- O interstitial at SiO2/4H-SiC interfaces on the two polar faces, 7.2 Å into the 4H-SiC from interface 1, the Si face, (0001), of 4H-SiC against SiO2, bonded to 1 C + 2 Si at charge +2, bonded to 4 Si at charge -2: HSE06 (remark: one site in one model; a metastable level; this method missed its lab check) Franck–Condon level for -1 → -2 above the valence band top of 4H-SiC 1.91 eV, structural relaxation energy after vertical charging, q = -1 to q = -2 1.01 eV, mass-weighted structural difference between the equilibrium geometries in charge states -1 and -2 1.8 amu^½ Å